Relaxed structures from a DFT study of these cases:
- bulk polar (Pca21) Hf0.5Zr0.5O2; ordered alloy, stress-free
- bulk rutile IrO2; stress-free
- a shorted capacitor of polar (Pca21) Hf0.5Zr0.5O2 (001) between O-ended IrO2(100) electrodes; 8 cation planes thick, ordered alloy, rutile IrO2 strained to fit the film, abrupt single-domain model

They can include metastable forms, forms that only their symmetry keeps from distorting, and reference structures, such as a clean host or a free molecule. Many lattices were held, and may come from another functional. Learned potentials proposed many of the starting structures, and made any amorphous part.

A periodic stack of film and electrode (24 Hf, 30 Ir, 159 O and 24 Zr atoms), relaxed in r2SCAN+rVV10 with its third lattice vector free:
237
Lattice="5.2453 0 0 0.0046 15.1053 0 1.9606 3.9288 32.5462" pbc="T T T"
Hf 4.972 0.048 0.013
Zr 2.639 7.518 0.038
Zr 2.488 2.461 0.073
Hf 0.115 4.882 0.073
O 3.628 5.938 0.745
O 3.406 11.016 0.7
O 0.731 11.611 0.703
O 0.752 1.567 0.818
O 3.336 0.879 0.954
O 1.057 6.444 0.964
O 1.404 8.977 1.029
O 4.108 3.506 1.102
O 3.993 13.611 1.118
O 4.088 8.572 1.204
O 1.327 14.088 1.206
O 1.479 3.873 1.326
Zr 2.817 5.001 2.531
Hf 0.231 7.619 2.53
Zr 2.786 10.018 2.482
Hf 5.366 12.673 2.479
Hf 5.398 2.581 2.596
Zr 2.74 14.979 2.625
O 4.539 10.972 3.197
O 1.903 11.702 3.157
O 4.526 0.895 3.297
O 1.882 1.594 3.284
O 4.594 5.96 3.263
O 1.979 6.66 3.299
O 3.833 3.592 3.736
O 3.864 8.618 3.741
O 1.225 9.024 3.709
O 1.202 3.975 3.804
O 3.843 13.601 3.758
O 1.166 14.005 3.779
Hf 5.071 9.97 5.031
Zr 2.442 2.59 5.09
Hf 5.09 4.945 5.086
Zr 2.491 7.646 5.088
Zr 2.427 12.642 5.076
Hf 5.061 15 5.093
O 3.284 0.846 5.723
O 3.301 10.918 5.681
O 0.666 11.677 5.716
O 0.664 1.613 5.755
O 3.33 5.921 5.754
O 0.704 6.647 5.759
O 4.024 3.556 6.304
O 1.377 3.976 6.328
O 4.042 8.604 6.3
O 1.386 9.02 6.292
O 4.004 13.607 6.312
O 1.367 14.039 6.316
Hf 5.411 2.589 7.603
Zr 2.796 4.937 7.606
Hf 5.423 7.646 7.578
Zr 2.801 10.001 7.595
Hf 5.417 12.681 7.595
Zr 2.792 15.005 7.619
O 1.952 1.659 8.208
O 4.598 10.931 8.208
O 1.959 11.733 8.189
O 4.586 15.958 8.218
O 4.574 5.934 8.269
O 1.929 6.666 8.266
O 3.867 3.559 8.841
O 1.232 3.983 8.849
O 3.879 8.586 8.831
O 1.23 9.013 8.84
O 3.885 13.607 8.853
O 1.235 14.05 8.853
Zr 2.428 2.573 10.133
Hf 5.082 4.931 10.095
Zr 2.454 7.653 10.105
Hf 5.073 9.982 10.099
Zr 2.441 12.673 10.148
Hf 5.06 14.986 10.13
O 3.251 10.848 10.603
O 3.236 15.898 10.631
O 5.843 1.676 10.68
O 3.317 5.919 10.742
O 5.887 11.716 10.7
O 0.704 6.621 10.881
O 4.003 3.59 11.355
O 1.334 4.003 11.374
O 4.011 8.555 11.382
O 1.366 9.016 11.374
O 3.992 13.598 11.397
O 1.329 14.061 11.365
Hf 5.392 2.616 12.629
Zr 2.749 5.007 12.56
Zr 2.833 10.025 12.564
Zr 2.771 15.032 12.61
Hf 5.466 7.711 12.654
Hf 5.449 12.652 12.681
O 2.026 1.824 12.973
O 4.686 10.771 13.003
O 2.153 11.861 12.973
O 4.619 15.914 13.019
O 1.984 6.759 13.344
O 4.499 6.061 13.42
O 3.83 3.664 13.822
O 1.246 14.179 13.84
O 1.258 4.136 13.918
O 3.897 13.628 13.911
O 4.001 8.64 13.997
O 1.365 9.104 13.954
O 5.765 11.952 14.837
Zr 2.35 2.569 15.004
Hf 4.984 15.109 15.018
O 5.599 2.004 15.101
Hf 4.999 4.944 15.07
Hf 5.147 10.092 15.074
Zr 2.385 12.752 15.08
O 2.993 15.756 15.147
Zr 2.534 7.744 15.192
O 3.314 10.956 15.618
O 6.128 6.615 15.764
O 3.759 3.663 16.272
O 1.207 14.151 16.335
O 3.67 6.218 16.362
O 1.368 8.935 16.524
O 1.04 4.252 16.605
O 4.005 8.793 16.597
O 3.827 13.546 16.551
O 4.616 15.825 17.057
O 1.946 17.096 17.138
O 1.249 11.528 17.172
Hf 5.242 2.594 17.408
Hf 5.299 7.431 17.45
Zr 2.699 15.264 17.351
Zr 2.758 10.265 17.535
Zr 2.627 4.868 17.696
Hf 5.419 13.079 17.775
O 1.785 6.571 18.512
O 3.971 11.561 18.566
O 3.91 3.703 18.735
O 1.861 13.983 18.791
O 5.317 8.913 18.89
O 4.386 6.277 19.06
O 5.365 16.496 19.131
O 1.175 3.814 19.303
O 2.701 8.988 19.347
O 4.545 13.894 19.532
O 2.832 16.347 19.477
O 6.356 11.434 19.713
Ir 2.876 7.137 20.141
Ir 4.783 4.614 20.221
Ir 6.314 9.602 20.284
Ir 1.286 17.176 20.336
Ir 4.635 12.094 20.376
Ir 2.895 14.61 20.374
O 3.125 5.365 21.028
O 1.306 7.85 21.116
O 5.005 2.931 21.249
O 4.722 10.307 21.19
O 3.001 12.815 21.198
O 1.357 15.421 21.249
O 5.78 5.392 21.716
O 3.921 7.81 21.721
O 2.352 2.887 21.76
O 3.979 15.409 21.84
O 2.11 10.297 21.854
O 5.612 12.833 21.93
Ir 2.152 4.655 22.597
Ir 5.555 7.109 22.626
Ir 3.743 9.563 22.671
Ir 2.023 12.091 22.705
Ir 5.578 14.657 22.705
Ir 3.911 17.227 22.665
O 3.755 3.909 23.506
O 1.941 6.401 23.499
O 5.373 8.853 23.53
O 5.506 16.461 23.54
O 3.633 11.336 23.557
O 1.938 13.892 23.556
O 6.391 3.91 24.141
O 2.881 16.463 24.15
O 4.566 6.388 24.17
O 2.761 8.849 24.198
O 6.27 11.357 24.211
O 4.565 13.899 24.183
Ir 4.752 4.617 25.035
Ir 4.654 12.112 25.042
Ir 2.972 14.677 25.027
Ir 6.527 17.228 25.023
Ir 2.925 7.081 25.051
Ir 6.38 9.574 25.054
O 3.113 5.31 25.922
O 6.539 7.797 25.933
O 4.764 10.326 25.916
O 3.055 12.888 25.894
O 6.627 15.455 25.89
O 4.923 17.956 25.907
O 2.146 10.333 26.543
O 5.693 12.91 26.495
O 4.016 15.454 26.494
O 2.301 17.95 26.533
O 5.742 5.304 26.585
O 3.921 7.798 26.579
Ir 3.75 9.582 27.423
Ir 2.028 12.132 27.378
Ir 5.606 14.692 27.369
Ir 3.903 17.21 27.406
Ir 2.122 4.577 27.462
Ir 5.537 7.066 27.464
O 3.617 11.377 28.245
O 1.935 13.904 28.247
O 1.913 6.332 28.338
O 5.344 8.849 28.311
O 5.479 16.446 28.321
O 3.738 3.831 28.372
O 6.241 11.392 28.849
O 4.574 13.897 28.783
O 2.834 16.398 28.795
O 2.703 8.849 28.904
O 6.384 3.804 28.971
O 4.522 6.339 28.961
Ir 4.664 12.165 29.706
Ir 3.036 14.668 29.69
Ir 2.91 7.114 29.837
Ir 6.393 9.661 29.777
Ir 6.596 17.146 29.838
Ir 4.811 4.601 29.869
O 4.748 10.419 30.64
O 6.521 7.926 30.746
O 3.058 12.959 30.651
O 6.739 15.317 30.673
O 3.267 5.379 30.839
O 4.186 15.426 30.912
O 5.172 18.016 30.974
O 5.896 5.399 31.235
O 2.129 10.366 31.189
O 5.637 12.792 31.289
O 2.529 17.745 31.261
O 3.711 7.942 31.402
Hf 6.954 13.916 32.466
Zr 4.289 16.636 32.515

A periodic stack of film and electrode (24 Hf, 30 Ir, 159 O and 24 Zr atoms), relaxed in r2SCAN+rVV10 with its third lattice vector free:
237
Lattice="5.2453 0 0 0.0046 15.1053 0 -1.2542 3.8932 32.698" pbc="T T T"
O 3.439 1.384 0.446
O 0.739 1.152 0.841
O 0.942 6.412 0.838
O 1.336 11.307 0.827
O 3.948 11.368 0.789
O 3.701 6.49 0.888
O 4.099 13.988 1.029
O 1.682 8.712 1.117
O 4.436 4.111 1.288
O 1.598 13.67 1.39
O 4.412 9.119 1.555
O 1.852 3.089 1.79
Zr 2.476 0.265 2.011
Zr 2.538 5.035 2.008
Zr 2.697 10.16 2.126
Hf 0.027 12.504 2.079
Hf 5.159 2.492 2.219
Hf 5.153 7.414 2.253
O 3.785 1.402 3.266
O 1.176 6.035 3.349
O 1.194 11.131 3.333
O 3.852 11.551 3.348
O 1.118 1.009 3.388
O 3.774 6.442 3.393
O 3.11 14.192 3.776
O 3.146 4.091 3.869
O 0.529 8.457 3.95
O 3.135 9.142 3.931
O 0.467 13.492 3.862
O 0.431 3.397 4.002
Zr 2.222 2.435 4.609
Zr 2.266 12.538 4.618
Hf 4.828 15.154 4.623
Hf 4.829 5.109 4.692
Zr 2.246 7.437 4.681
Hf 4.878 10.167 4.655
O 3.612 1.421 5.842
O 0.965 1.037 5.887
O 0.977 6.098 5.908
O 3.625 6.455 5.929
O 0.999 11.128 5.893
O 3.633 11.496 5.881
O 1.706 3.403 6.41
O 4.307 4.086 6.427
O 4.346 9.136 6.422
O 1.682 13.492 6.397
O 4.288 14.128 6.361
O 1.723 8.435 6.478
Hf -0.047 2.407 7.152
Zr 2.555 5.086 7.21
Hf -0.045 7.464 7.209
Zr 2.577 10.147 7.182
Hf -0.048 12.485 7.17
Zr 2.551 15.183 7.154
O 1.177 1.071 8.419
O 3.824 1.437 8.409
O 1.205 6.129 8.446
O 3.841 6.473 8.45
O 1.188 11.146 8.449
O 3.836 11.515 8.434
O 0.511 3.469 8.866
O 0.488 13.534 8.899
O 3.107 14.187 8.926
O 3.126 4.115 8.967
O 0.488 8.496 8.968
O 3.126 9.165 8.973
Zr 2.231 2.425 9.701
Hf -0.365 5.097 9.714
Zr 2.253 7.487 9.727
Hf 4.855 10.156 9.735
Zr 2.237 12.521 9.717
Hf 4.851 15.182 9.701
O 3.609 1.434 11.001
O 0.967 6.132 10.963
O 3.627 6.478 10.98
O 0.965 11.121 11.024
O 3.592 11.489 10.988
O 0.957 16.161 10.951
O 1.638 3.464 11.384
O 4.325 4.07 11.423
O 1.642 13.503 11.447
O 4.275 14.106 11.398
O 1.685 8.479 11.518
O 4.296 9.129 11.497
Zr 2.555 5.094 12.173
Hf -0.098 12.483 12.239
Zr 2.558 15.164 12.222
Hf -0.028 2.406 12.295
Hf -0.046 7.479 12.251
Zr 2.558 10.158 12.308
O 1.438 16.369 13.408
O 1.229 6.145 13.502
O 3.837 6.489 13.539
O 3.871 11.453 13.555
O 1.199 11.172 13.66
O 4.017 16.431 13.654
O 3.199 4.026 13.784
O 0.608 3.537 13.921
O 0.45 13.625 13.855
O 0.499 8.492 14.026
O 3.114 9.104 14.047
O 3.046 14.078 13.951
Hf -0.376 5.102 14.679
Zr 2.341 2.485 14.786
Zr 2.253 7.433 14.835
Hf -0.427 10.074 14.861
Zr 2.097 12.589 14.893
Hf -0.546 14.961 14.985
O 0.816 16.249 15.906
O 4.03 3.847 16.079
O 0.944 5.964 16.057
O 3.438 11.358 16.071
O 3.587 6.349 16.181
O 0.827 11.114 16.345
O 0.893 13.726 16.285
O 3.461 16.403 16.301
O 3.586 13.855 16.409
O 1.471 3.435 16.485
O 1.495 8.424 16.537
O 4.095 8.926 16.513
Hf -0.211 2.523 17.235
Zr 2.572 4.885 17.349
Hf -0.476 12.463 17.318
Zr 2.047 15.185 17.299
Hf -0.049 7.284 17.351
Zr 2.511 9.978 17.394
O 0.38 16.027 18.412
O 3.605 3.445 18.516
O 1.636 6.267 18.515
O 3.757 11.142 18.556
O 1.962 13.568 18.601
O 4.246 5.939 18.822
O 0.01 8.57 18.861
O 0.905 3.451 18.997
O 2.823 16.025 19.148
O 2.692 8.655 19.172
O 1.074 11.048 19.237
O -0.674 13.529 19.169
Ir -0.637 4.258 19.986
Ir 2.822 6.827 19.996
Ir 1.192 16.823 20.031
Ir 1.123 9.314 20.144
Ir 2.926 14.267 20.078
Ir -0.543 11.796 20.157
O 3.02 5.053 20.849
O -0.409 2.513 20.895
O 1.334 7.578 21.016
O 3.091 12.539 20.997
O 1.367 15.074 20.956
O -0.426 10.058 21.055
O 0.432 5.04 21.476
O 3.936 7.526 21.519
O 2.208 17.617 21.513
O 2.201 10.054 21.612
O 0.472 12.566 21.63
O 3.98 15.077 21.551
Ir 2.049 4.289 22.363
Ir 0.283 6.777 22.418
Ir 0.33 14.349 22.447
Ir 3.822 16.871 22.385
Ir 3.787 9.281 22.474
Ir 2.069 11.817 22.488
O 3.668 3.545 23.241
O 1.895 6.04 23.282
O 0.146 8.533 23.339
O 1.93 13.599 23.332
O 0.181 16.132 23.277
O 3.663 11.056 23.361
O 1.066 3.533 23.898
O -0.727 6.034 23.907
O 2.82 16.117 23.917
O 2.769 8.553 23.962
O 1.041 11.085 23.986
O -0.686 13.605 23.967
Ir -0.562 4.264 24.763
Ir 2.917 6.775 24.794
Ir 1.164 9.3 24.836
Ir -0.577 11.821 24.849
Ir 2.937 14.343 24.823
Ir 1.199 16.858 24.779
O 3.065 4.992 25.619
O -0.424 17.588 25.625
O 1.307 7.519 25.672
O -0.456 10.034 25.702
O 3.042 12.563 25.712
O 1.309 15.078 25.675
O 0.448 5.017 26.285
O 3.937 7.512 26.313
O 3.943 15.077 26.323
O 2.207 17.596 26.284
O 2.166 10.039 26.355
O 0.422 12.553 26.36
Ir 2.078 4.285 27.132
Ir 3.833 16.863 27.149
Ir 0.322 6.788 27.18
Ir 3.785 9.286 27.205
Ir 2.026 11.814 27.239
Ir 0.301 14.337 27.199
O 3.721 3.557 27.917
O 1.992 6.084 27.992
O 0.228 16.135 28.025
O 0.148 8.55 28.078
O 3.657 11.052 28.064
O 1.887 13.622 28.082
O 1.089 3.573 28.626
O -0.645 6.059 28.694
O 2.806 8.534 28.698
O -0.763 13.59 28.674
O 2.88 16.169 28.695
O 1.026 11.064 28.76
Ir -0.552 4.265 29.458
Ir 1.264 16.939 29.522
Ir 2.996 6.764 29.578
Ir 1.213 9.249 29.576
Ir -0.62 11.83 29.587
Ir 2.926 14.411 29.576
O 2.988 4.934 30.315
O 2.841 12.531 30.319
O -0.498 17.483 30.282
O 1.338 7.408 30.391
O 1.396 15.276 30.589
O -0.291 10.115 30.712
O 2.372 9.914 31.039
O 3.923 14.973 31.073
O 2.204 17.775 31.135
O 0.135 4.851 31.184
O 3.949 7.278 31.339
O 0.097 12.624 31.269
O 2.727 12.506 31.808
O -0.442 17.448 31.77
Hf 3.562 4.056 32.098
Zr 1.101 11.09 32.183
Zr 0.683 6.509 32.264
Hf 3.789 9.072 32.275
Zr 1.449 16.597 32.546
O 0.686 8.509 32.589
Hf -1.017 13.748 32.615
